First-principles data

We ran PBEsol on orthorhombic ordered Ta$_{0.25}$Nb$_{0.75}$As$_{0.25}$P$_{0.75}$ in Pmm2, orthorhombic (+0.75% uniaxial strain along [100]) (remark: doubtful) and found that its density of states N(E) averaged over approximately E$_F$ ± 0.2 eV is 0.114 states/eV per atom.
We ran optB88-vdW on orthorhombic ordered Zr$_{0.5}$Ti$_{0.5}$Si in Pmn2$_1$, orthorhombic (-1% biaxial strain in the (010) plane) and found that its density of states N(E) averaged over approximately E$_F$ ± 0.2 eV is 0.308 states/eV per atom.